Calculations on Cl substituting for Se (3-fold site) in Ga2Se3 (space group I41md) (1 in 24) with r²SCAN (remark: doubtful) yield an energy of substitution of 1.13 eV.

With r²SCAN, we obtain for a neutral magnesium antisite on the aluminum site in Al3CrMg2S8 (space group #166) (periodic cell with 28 atoms) an average outward displacement of the defect's nearest neighbors of 0.111 Å and a largest displacement of a host atom of 0.140 Å.

With GW (G0W0 from r2SCAN), we obtain for Mg3Nb2O7F (space group Cm) (far pair) a calculated largest gap near EF of 3.007 eV and a calculated HOMO-LUMO gap of 2.748 eV.

With PBEsol, we obtain for Cd substituting for In in Sc2InAlC (space group P4/mmm) (1 in 6) an energy of substitution of 0.52 eV.

Calculations on a substitutional calcium impurity at the yttrium site in AlGa5Y (space group #123) (Ca doping level: 16.7%) with r²SCAN yield a mean dopant-site bond length (CN = 14) of 3.102 Å and a ΔV_atom/V_atom of -0.163 %.

Calculations on a substitutional magnesium impurity at the titanium site (next to 4 Al and 8 Co) in Al3Co6NbTi2 (space group #25) (site fraction 1/8) with r2SCAN+rVV10+SOC (remark: doubtful: it includes the strain energy of another functional's geometry) yield an energy of substitution of 0.89 eV.

With EAM (force field), we obtain for Al2Cu4Ni (space group #8) an incompressibility of 80 GPa.

With PBEsol, we obtain for a film, in (100) orientation, of Ir2P2Y (≈8-Å-thick layer with the outermost Ir substituted by Pt, indices in the ordered crystal's lattice basis) an average nearest-neighbor distance ⟨dNN⟩ of 2.469 Å, a geometric thickness (center to center of the outermost atoms) of 6.711 Å and a distance from a substituent to the closest unsubstituted atom of the slab of 2.346 Å.

With r²SCAN, we obtain for CoFeTaTi (110) (space group #216) (4.2 Å thick) (remark: doubtful) a specific surface energy of 2.45 J m-2.

Calculations on the (010) surface of Sc2InN3 (space group Pmmn) (9.1 Å film) with WC (remark: doubtful: it includes the strain energy of another functional's geometry) yield a specific surface energy of 1.20 J m-2.

With LDA, we obtain for the neutral oxygen interstitial in Al8Hf2Ir (space group #123) (supercell size: 33 atoms, reference: pure elements) (remark: doubtful: it includes the strain energy of another functional's geometry) a ΔEf of -3.80 eV.

With r²SCAN, we obtain for a neutral calcium vacancy (8-fold site) in AlAsCa2Ge (space group #2) (periodic cell with 30 atoms) an average outward displacement of the defect's nearest neighbors of -0.068 Å and a largest displacement of a host atom of 0.469 Å.